First-principles data

Task: estimate the DD-PBE0 on HSE06 geometries result for an Ir_Si center in diamond cubic silicon (S = 1/2 center, net charge 0, symmetry ~C3v).
Answer: integrated spin density summed over all Ir sites 0.22 electrons and integrated spin density summed over all Si sites 0.78 electrons

Task: estimate the DD-PBE0 on HSE06 geometries result for an Ir_Si center in α-quartz silica (net charge -3, spin quantum number 1, approx. C1 local symmetry) (remark: the ground state is unsure).
Answer: integrated spin density summed over all Ir sites 1.56 electrons, integrated spin density summed over all O sites 0.43 electrons and integrated spin density summed over all Si sites 0.00 electrons